Simulation summary

Compound & Space group & System & Functional & Result & experimental value \\
\hline
V$_{2}$Ta$_{3}$C$_{5}$ & C2/m & - & r2SCAN & density 11.25 g/cm^3; average nearest-neighbor distance 2.135 Å; lattice parameter along the a axis 9.736 Å; lattice constant b 4.372 Å; c-axis lattice parameter 6.886 Å; ∠(a, c) of the conventional cell 134.8 ° & - \\
elpasolite Cs$_{2}$LiYCl$_{6}$ & - & biaxially strained by +1% in the (110) plane & PBE & density 3.150 g/cm^3; average nearest-neighbor distance 2.867 Å; shortest bond length from Y to its first coordination sphere 2.650 Å; longest Y–neighbour distance in the first coordination sphere 2.652 Å; perpendicular strain ε$_{⊥}$ along the (110) normal -0.686 % & unstrained Cs2LiYCl6 (Fm-3m): density 3.31 g/cm³ \\
NaLaHfZrO$_{6}$ & F-43m & - & r2SCAN & density 6.366 g/cm^3; average nearest-neighbor distance 2.212 Å; lattice parameter along the a axis 8.196 Å; average distance from the Zr site to its 6 nearest neighbors 2.060 Å & - \\
ZrSnO$_{4}$ & Pmn2$_{1}$ & - & PBEsol & density 6.068 g/cm^3; average nearest-neighbor distance 2.074 Å; lattice parameter along the a axis 3.226 Å; lattice constant b 9.637 Å; c-axis lattice parameter 4.822 Å; average distance from the Zr site to its 6 nearest neighbors 2.095 Å & - \\